Calculated properties

We ran ωB97X-D3(BJ) on the transition state of the gas-phase ligand exchange TiCpCl3 + Al(CH3)3 → Ti(CH3)Cl3 + Al(CH3)2Cp (step 2 of 2 on the singlet surface) and found that its r_Al–C (bond formed during the reaction) is 2.03 Å and its Mayer bond order for the aluminum–carbon bond established in the course of the reaction is 1.01.
We ran ωB97X-D3(BJ) on the product complex of the gas-phase ligand exchange AlH(CH3)2 + Al(N(CH3)2)3 → AlH(N(CH3)2)(CH3) + Al(N(CH3)2)2(CH3) (singlet) and found that its Al–C distance (bond broken in the reaction) is 4.29 Å, its MBO(Al–C) for the bond broken during the reaction is 0.00, its Al–N distance (bond broken in the reaction) is 1.97 Å, its MBO(Al–N) for the bond broken during the reaction is 0.64, its r_Al–N (bond formed during the reaction) is 1.95 Å and its Mayer bond order for the aluminum–nitrogen bond established in the course of the reaction is 0.63.